{"compound": "LiAgIn2Te4", "space_group": "No. 17", "method": "r²SCAN", "B0 [GPa]": 33}
{"compound": "PtAl2V2Te7", "space_group": "P-3m1", "method": "r2SCAN+rVV10", "B0 [GPa]": 34}
{"compound": "Mn2SiO4", "space_group": "No. 227", "method": "r2SCAN+U", "B0 [GPa]": 186, "lab value": "Mn2SiO4 (olivine, Pnma): bulk modulus = 131 GPa"}
{"compound": "YIrH6", "space_group": "R-3m", "method": "r²SCAN", "B0 [GPa]": 85}
{"compound": "Mo2Mn3Ge3", "space_group": "P63/mcm", "method": "r²SCAN", "B0 [GPa]": 145}
{"compound": "Al3BS6", "space_group": "No. 31", "method": "r²SCAN", "B0 [GPa]": 28}
{"compound": "Ti3Pd2CuO", "space_group": "No. 227", "method": "r²SCAN", "B0 [GPa]": 187}
{"compound": "Li4YMgP3", "space_group": "No. 160", "method": "r2SCAN+rVV10", "B0 [GPa]": 62}
{"compound": "Na2AgAl4Ge2", "space_group": "No. 139", "method": "r²SCAN", "B0 [GPa]": 51}
{"compound": "SbSe", "space_group": "P-3m1", "method": "r2SCAN+D4", "B0 [GPa]": 32}
{"compound": "BiHgSe", "space_group": "No. 164", "method": "r2SCAN+rVV10", "B0 [GPa]": 25}
{"compound": "CdMnO2", "space_group": "R-3m", "method": "r2SCAN+U", "B0 [GPa]": 155}
{"compound": "Cs2HgCd3Te5", "space_group": "No. 2", "method": "r²SCAN", "B0 [GPa]": 14}
{"compound": "Ta2Nb2C3S2", "space_group": "P-3m1", "method": "r2SCAN+D4", "B0 [GPa]": 108}
{"compound": "VO", "space_group": "P63/mmc", "method": "r²SCAN", "B0 [GPa]": 190}
{"compound": "Au3InO6", "space_group": "No. 166", "method": "r²SCAN", "B0 [GPa]": 36}
{"compound": "Nb7VC8", "space_group": "No. 225", "method": "r²SCAN", "B0 [GPa]": 299}
{"compound": "DySi3O", "space_group": "No. 166", "method": "r2SCAN+rVV10", "B0 [GPa]": 108}
{"compound": "ScAlTeO6", "space_group": "No. 150", "method": "r²SCAN", "B0 [GPa]": 189}
{"compound": "Na2MgMnF6", "space_group": "R3", "method": "r2SCAN+U", "B0 [GPa]": 75}
{"compound": "LuPtH", "space_group": "P63/mmc", "method": "r2SCAN+rVV10", "B0 [GPa]": 112}
{"compound": "CuMg3O4", "space_group": "No. 142", "method": "r2SCAN+U+rVV10", "B0 [GPa]": 171}
{"compound": "Sc3Os3Ge2B", "space_group": "No. 174", "method": "r²SCAN", "B0 [GPa]": 193}
{"compound": "Cs5SnBi2P", "space_group": "Pnma", "method": "r2SCAN+rVV10", "B0 [GPa]": 15}